Q: What does SCAN give for an atomically thin sheet of SnSiS2Se2 (remark: doubtful)?
A: The EA is 5.49 eV.

Task: estimate the PBE0@PBE result for an atomically thin sheet of ordered WSe1.5Te0.5 (uniaxially strained in-plane by +2.25%, normal to a shortest lattice vector, remaining dimensions unchanged) (remark: doubtful).
Answer: EA 3.37 eV

Task: estimate the PBE0@PBE result for a sheet of BiSbSeTe2 (+1.5% biaxial strain in its plane) (remark: doubtful).
Answer: EA 4.29 eV

Q: What does PBE give for a sheet of CdSnCl6?
A: The EA is 4.99 eV.

Q: What does PW91 give for an atomically thin sheet of ordered InSe0.75S0.25 (biaxial in-plane strain ε = +0.8%) (remark: doubtful)?
A: The EA is 4.58 eV.

Q: What does HSE06 give for an atomically thin sheet of HfSnS2Se2?
A: The EA is 6.08 eV.

Q: What does r²SCAN give for a sheet of InGaSSe (+2.4% uniaxial strain in its plane, at right angles to a shortest lattice vector)?
A: The EA is 4.66 eV.

Q: What does BLYP give for an atomically thin sheet of TiSnS4?
A: The EA is 6.13 eV.

Q: What does PBE give for an atomically thin sheet of BiSbTe3?
A: The EA is 4.45 eV.

Q: What does r²SCAN give for an atomically thin sheet of iron(III) oxychloride (remark: not the ground state; doubtful)?
A: The EA is 6.44 eV.

Q: What does PBE give for an atomically thin sheet of tungsten(IV) selenide (in the unit cell of WS2)?
A: The EA is 3.52 eV.

Q: What does PBEsol give for an atomically thin sheet of CdSeMoO6 (biaxial in-plane strain ε = -3%)?
A: The EA is 5.10 eV.

Q: What does LDA give for a sheet of CdCl2?
A: The EA is 3.71 eV.

Q: What does RPBE give for an atomically thin sheet of ordered SnS0.5Se1.5?
A: The EA is 5.17 eV.

Q: What does r²SCAN give for an atomically thin sheet of SnPtS4?
A: The EA is 4.91 eV.

Task: estimate the PBEsol result for an atomically thin sheet of ScSbSeTe2.
Answer: EA 4.71 eV

Task: estimate the HSEsol result for an atomically thin sheet of AgBiPCl (biaxial in-plane strain ε = +2%) (remark: doubtful).
Answer: EA 3.41 eV

Task: estimate the MS2 result for an atomically thin sheet of germanium(II) selenide (biaxial in-plane strain ε = +1.6%).
Answer: EA 3.43 eV

Q: What does rSCAN give for a sheet of Mo2S3Se (remark: doubtful)?
A: The EA is 4.20 eV.

Task: estimate the LDA result for an atomically thin sheet of ordered WS1.5Se0.5 (biaxial in-plane strain ε = +1%) (remark: doubtful).
Answer: EA 4.12 eV

Q: What does PW91 give for a sheet of Sn2SiGeSe8 (+2.4% biaxial strain in its plane)?
A: The EA is 5.81 eV.

Task: estimate the LDA result for an atomically thin sheet of NbWReS6 (uniaxial strain of -0.5% in the sheet plane, transverse to the shortest primitive vector).
Answer: EA 4.71 eV

Task: estimate the r²SCAN result for a sheet of WTe2 (-1% biaxial strain in its plane).
Answer: EA 3.60 eV

Task: estimate the r²SCAN result for an atomically thin sheet of HfSSe (in the unit cell of PtSSe).
Answer: EA 5.00 eV